Computed values

gaseous ZrCl3(hmds), name: (bis(trimethylsilyl)amido)trichlorozirconium | G0W0@ωB97X-D3(BJ)//ωB97X-D3(BJ) (remark: not checked against measurements) | binding energy of occupied level 7 (counted from the highest, with levels of like energy grouped): 11.9 eV | binding energy of occupied level 8 (counted from the highest, with levels of like energy grouped): 12.3 eV | binding energy of occupied level 9 (counted from the highest, with levels of like energy grouped): 12.5 eV | binding energy of occupied level 10 (counted from the highest, with levels of like energy grouped): 12.7 eV | binding energy of occupied level 11 (counted from the highest, with levels of like energy grouped): 12.9 eV | binding energy of occupied level 12 (counted from the highest, with levels of like energy grouped): 13.7 eV
non-crystalline In–Ga–Zn oxide with [In]:[Ga]:[Zn] = 5:1:3, Zn atom (bonded to 5 O at 2.00 to 2.17 Å), defect-free, quenched sample 6 | LAK on r²SCAN geometries (remark: such values missed their lab check; a learned potential made the glass) | quadrupole coupling C_Q of ⁶⁷Zn: -11.5 MHz
CHCCHCC(ads) → CHCC(ads) + CHC(ads) on IrAl(110) (Al/Ir termination, Al precoverage 15.6 nm⁻²), 1.02 nm² cell | harmonic transition-state theory on RPBE//rev-vdW-DF2 (remark: the surface itself rearranges; the barrier may be too high, as the path starts above the reactants' lowest state; the products may have a lower form, or attract) | log10 of the backward rate constant in s⁻¹ (300 °C, per site at unit coverages): 6.6
monoclinic HfO2, interstitial Ag atom, charge +2, spin 1/2, about Ci symmetry, nucleus: O with 1 Ag at 2.07 Å and 3 Hf at 2.13 to 2.23 Å, 2.07 Å from the atom with the most spin, mean of 2 alike | r²SCAN on HSE06 geometries | quadrupole coupling eQVzz/h of ¹⁷O: -4.32 MHz | net spin on the atom (in its Voronoi cell): 0.153 electrons
CHC(C)O adsorbed on Al/Ru-terminated RuAl(110) | RPBE//rev-vdW-DF2 (remark: the same calculation in rev-vdW-DF2 missed its lab check) | formation energy (against CH4(g), H2O(g) and H2(g)): 5.35 eV
α-Al2O3 [R-3c], Tc on Al's site, charge +3, spin 1/2, about C1 symmetry, nucleus: Tc with 6 O at 1.76 to 1.97 Å, part of the defect and with the most spin | PBEsol on HSE06 geometries | net spin on the atom (in its Voronoi cell): 0.683 electrons
gas-phase formation of SiHBrI2 and H2 from SiH2I2 and HBr by protonolysis | ωB97X-D3(BJ) | reaction entropy at 298 K and 1 bar: -22.0 J/(mol K) | zero-point contribution to the reaction enthalpy: -7.8 kJ/mol
O diffusion along the Σ7 (21-30)[0001] symmetric tilt grain boundary in hcp Ru | r2SCAN meta-GGA (remark: this method missed its lab check) | migration barrier of the interstitial O (along [0001]): 0.70 eV | migration barrier of the interstitial O (along [4-510]): 2.26 eV
monoclinic ZrO2 [P21/c], Ti on Zr's site, charge -1, spin 1/2, about C1 symmetry | HSE06 hybrid DFT | net spin on all the O atoms: 0.07 electrons | net spin on all the Ti atoms: 0.90 electrons | net spin on all the Zr atoms: 0.02 electrons
reaction Rh(C2H4)2(acac)(g) + 43/6 O3(g) → Rh(s) + 7 CO2(g) + 2 CO(g) + 15/2 H2O(g), acac: acetylacetonate | optB88-vdW//rev-vdW-DF2 (remark: this method missed its lab check, putting depositions too far uphill) | electronic reaction energy: -52.52 eV | reaction free energy with each gas at 1 bar (200 °C): -58.06 eV | reaction free energy with each gas at 1 bar (300 °C): -59.24 eV | reaction free energy with each gas at 1 bar (400 °C): -60.40 eV
cubic ZrN [Fm-3m], B interstitial migration, at rest B takes a site of N and pushes that atom out | PBEsol on rescaled r²SCAN geometries (remark: not checked against measurements) | migration barrier for diffusion in three dimensions (without zero-point energy): 2.41 eV | migration barrier for diffusion in three dimensions (with zero-point energy from r2SCAN): 2.38 eV
the reaction AlH3(N(CH3)3)* → AlH3* + N(CH3)3* on Mo(110) precovered with 8.0 Cl per nm², 1.12 nm² cell | rev-vdW-DF2 (remark: this method missed its lab check on clean surfaces' barriers; the barrier may be too high, as the path starts above the reactants' lowest state; the layer rearranges into a higher form than its reference, and a lower one may exist; the clean surface was searched harder than the layer; only an estimate, as no saddle converged) | energy of the transition state less that on the clean surface, both relative to the gas: 2.48 eV
gas-phase formation of SiCl2F2 and HCl from SiCl3F and HF by protonolysis | ωB97X-D3(BJ) | reaction entropy at 298 K and 1 bar: 4.8 J/(mol K) | zero-point contribution to the reaction enthalpy: -3.3 kJ/mol
bare In0.5Ga0.5As(110), C atom (bonded to 3 F and C; one of 2 alike) of intact adsorbed hexafluoroacetylacetone (enol), coverage 0.69 per nm² | r²SCAN ΔSCF on r²SCAN+rVV10 geometries (remark: its lab check passed, but had no case like this; the alloy is an ordered stand-in; less sure, as electrons probably drifted into a level that the hole pulls down) | core-level C 1s binding energy (from the vacuum level of the adsorbate-free surface, calibrated to one measured line): 296.67 eV
an O vacancy near the interface of Al2O3 on Si(001), 0.5 Å into the amorphous Al2O3 from interface 2, the lower (001) face of Si against Al2O3, at a site bonded to 1 Al + 1 Si | HISS (remark: one site in one model; one charge is only metastable; includes a wider rearrangement of the stack; the same calculation in HSE06 missed its lab check) | transition level above valence band of Si (+1/0): -0.76 eV
the reaction SiHCl3* → SiCl3* + H* on Si-terminated NbSi2(10-12) precovered with 6.5 Br per nm², 1.53 nm² cell | harmonic transition-state theory on r²SCAN+rVV10//rev-vdW-DF2 (remark: the same calculation in rev-vdW-DF2 missed its lab check on clean surfaces' barriers; the barrier may be too high, as the path starts above the reactants' lowest state; the surface itself rearranges; the layer rearranges into a higher form than its reference, and a lower one may exist; may be too fast, as any rise to the separated fragments isn't counted) | log10 of the reaction probability per collision from the gas (300 °C, if the layer doesn't block it): -13.9
a-Si:H (10% H, H12Si108 cell), reaction Si-Si + HBr → Si-Br + H-Si of one molecule with one Si-Si bond, at one 2.35 Å bond picked as typical, with the attacked Si bonded to 4 Si, and the leaving Si to 4 Si at angles of 98°, 100° and 102° to the bond | PBE0-D3(BJ) on r²SCAN+rVV10 geometries (remark: a learned potential made the glass; the molecule splits at another bond first) | calculated gap of the cell at Γ (in the product): 2.24 eV
cleavage of the B–O bond in the borosilicate glass model cluster B(OH)2-OSi(OH)3 by aqueous H3PO4, 6 further explicit waters, etchant at 1 mol/L, associative path | ωB97M-V/SMD//B3LYP-D4 (remark: this method missed its lab check) | electronic energy of the reactant complex relative to the separated reactants: -64.2 kJ/mol | electronic energy of the first transition state relative to the separated reactants (B-O forms and H transfer): -46.2 kJ/mol | electronic energy of the intermediate relative to the separated reactants (adduct): -54.0 kJ/mol | electronic energy of the second transition state relative to the separated reactants (B-O breaks and H transfer): -20.8 kJ/mol | electronic energy of the product complex relative to the separated reactants: -44.0 kJ/mol
gas-phase formation of Al(CH3S)(CH3)2 and H2 from AlH(CH3)2 and CH3SH by protonolysis | PW6B95-D3(BJ)//ωB97X-D3(BJ) (remark: the same calculation in ωB97M-V missed its lab check on activation energies) | activation enthalpy at 298 K (from separated reactants, singlet path): -14.4 kJ/mol
cubic ordered In0.25Al0.75As [P-43m], Hf-for-In substitution, an ordered alloy | r²SCAN with HSE06 band edges (remark: a further charge may be stable; this method missed its lab check) | highest stable charge: 1 e | lowest stable charge: 0.00 e
decomposition of Co(CO)2* to Co(CO)* + CO* on CO-covered Al/Co-terminated CoAl(110) at 6.6 CO/nm², 0.91 nm² cell | harmonic transition-state theory on optB88-vdW//rev-vdW-DF2 (remark: the same calculation in rev-vdW-DF2 missed its lab check on clean surfaces' barriers) | log10 of the backward rate constant in s⁻¹ (300 °C, per site at unit coverages): 6.5
amorphous indium-zinc oxide (2:1 In:Zn), In atom (bonded to 5 O; 2.78 Å from the defect) at interstitial H (charge +1; as a hydroxyl; nearest metals Zn at 2.3 Å, In at 2.6 Å, In at 2.7 Å, In at 2.7 Å and In at 2.8 Å) | r2SCAN meta-GGA (remark: such values missed their lab check, which had only other elements; a learned potential made the glass; the structure isn't a minimum in HSE06) | quadrupole coupling C_Q of ¹¹⁵In: 282 MHz | field-gradient asymmetry η: 0.60
non-crystalline In–Ga–Zn oxide with [In]:[Ga]:[Zn] = 4:2:3, O atom (bonded to 1 In and 2 Zn; to 2 In and 2 Zn without the defect; 2.51 Å from the defect) at an O vacancy with one H 2.7 Å away (charge -1; as H on metal; the missing O was bonded to 1 In, 1 Ga and 1 Zn; the metals nearest to the vacant site are Zn at 1.8 Å, In at 1.8 Å, In at 2.8 Å, In at 2.9 Å and Ga at 3.1 Å) | LAK on r²SCAN geometries (remark: such values missed their lab check; a learned potential made the glass; metals trap two of the electrons, and in HSE06 such forms are almost never as stable as charge +1) | quadrupole coupling C_Q of ¹⁷O: -3.04 MHz
the reactant complex of the gas-phase abstraction Ta(CH3)3Cl2 + F → Ta(CH2)(CH3)2Cl2 + HF, doublet | ωB97X-D3(BJ) | C-H distance (bond that the reaction breaks): 1.10 Å | C-H Mayer bond order (bond that the reaction breaks): 0.94 | F-H distance (bond that the reaction forms): 2.68 Å | F-H Mayer bond order (bond that the reaction forms): 0.00
oxygen vacancy located in the (110) 180° domain wall of tetragonal PbTiO3, with a and b clamped to SrTiO3, charge +2, defect at (0.5, 0.5, 0) of the non-polar parent's cell, one defect per 91 Å² of wall | PBEsol on r²SCAN+rVV10 geometries (remark: not checked against measurements; uncorrected for its images' field, which can attract the wall) | barrier for the wall to step through the defect (easier direction): 0.026 eV | barrier for the wall to step through the defect (harder direction): 0.026 eV | highest overall climb for the wall to pass the defect (easier direction): 0.576 eV | highest overall climb for the wall to pass the defect (harder direction): 0.577 eV
gaseous PbF4, name: lead tetrafluoride | binary-encounter-Bethe (BEB) theory on G0W0 levels//ωB97X-D3(BJ) (remark: not checked against measurements; too low, as an outer core shell is left out) | electron-impact ionization rate coefficient (Maxwellian electrons, kT = 2 eV): 1.9e-17 m³/s | electron-impact ionization rate coefficient (Maxwellian electrons, kT = 3 eV): 3.5e-16 m³/s | electron-impact ionization rate coefficient (Maxwellian electrons, kT = 5 eV): 4.2e-15 m³/s | electron-impact ionization rate coefficient (Maxwellian electrons, kT = 10 eV): 3.3e-14 m³/s
2H-AlN, S-for-N substitution complexed with a Ti-for-Al substitution, charge +1, spin 1/2, about Cs symmetry, nucleus: S with 3 Al at 2.21 Å and 1 Ti at 2.36 Å, part of the defect, 2.36 Å from the atom with the most spin | HSE06 hybrid DFT (remark: the isotropic part lacks core polarization) | isotropic ³³S hyperfine coupling a: -8.37 MHz | axial ³³S hyperfine coupling b (A∥ = a + 2b): -0.64 MHz
H3PO4-assisted aqueous Si–N bond hydrolysis at SiF2-NH in the cyclic silicon nitride cluster model SiF2NH(SiH2NH)2, 3 further explicit waters, etchant at 1 mol/L, associative path | ωB97M-V/SMD//B3LYP-D4 (remark: this method missed its lab check) | Gibbs energy of the seventh intermediate relative to the separated reactants (adduct, 25 °C): 21.0 kJ/mol | Gibbs energy of the seventh transition state relative to the separated reactants (Si-N breaks, 25 °C): 36.1 kJ/mol | Gibbs energy of the product complex relative to the separated reactants (25 °C): -30.2 kJ/mol
layered hexagonal (held flat) GaN with Be on 8.33% of the cation sites and Sn on 8.33% of the cation sites, stress-free, one quasi-random Ga40Be4Sn4N48 cell | HSE06 on r²SCAN+rVV10 geometries (remark: this method missed its lab check) | calculated band gap (counting any defect levels): 2.32 eV
α-cristobalite SiO2(101) surface with 4.9 single silanol groups/nm², reaction Zn-O-H* + InMe3 → Zn-O-InMe2* + CH4 (next cycle's ligand exchange; following O-H* + ZnMe2 → O-ZnMe* + CH4 and then O-ZnMe* + H2O → O-Zn(OH)* + CH4; the grafted Zn is bonded to one O and one OH of the surface), 1.63 nm² cell | rev-vdW-DF2//r²SCAN+rVV10 (remark: not checked against measurements; other bonds change too) | reaction energy (from the separated reactants to the separated products): -1.62 eV | reaction energy (from the separated reactants to the adsorbed products, before desorption): -1.71 eV | desorption energy of the gaseous product: 0.09 eV
Si-I, substitutional As impurity complexed with a substitutional As impurity, net spin 1 μB at charge +1 and 0 μB at charge 0 | DD-r²SCAN (remark: it has rearranged away from the named sites; the pair isn't bound at some charges; such values missed their lab check) | vertical emission energy if radiative (electron capture at charge +1): 0.21 eV | vertical photoionization energy (electron release from charge 0): 1.01 eV | vertical emission energy if radiative (hole capture at charge 0): 0.13 eV | vertical photoionization energy (hole release from charge +1): 0.94 eV
OH-terminated amorphous InGaZnO4 (6.9 OH nm⁻²), reaction OH* + H2O2 → OOH* + H2O (surface group's replacement), 1.16 nm² cell | transition-state theory on rev-vdW-DF2//r²SCAN+rVV10 (remark: not checked against measurements; a higher saddle may lie on the way; one patch of a glass that a learned potential made; the products lie above the transition state) | log10 of the rate of crossing the barrier in s⁻¹ (from the gas at 1 Torr, per free site, 200 °C): 4.9 | log10 of the rate of crossing the barrier in s⁻¹ (from the gas at 1 Torr, per free site, 300 °C): 3.9 | log10 of the rate of crossing the barrier in s⁻¹ (from the gas at 1 Torr, per free site, 400 °C): 3.2 | log10 of the rate constant of crossing the barrier in s⁻¹ (from the adsorbed state, 100 °C): 4.5 | log10 of the rate constant of crossing the barrier in s⁻¹ (from the adsorbed state, 200 °C): 6.0 | log10 of the rate constant of crossing the barrier in s⁻¹ (from the adsorbed state, 300 °C): 7.0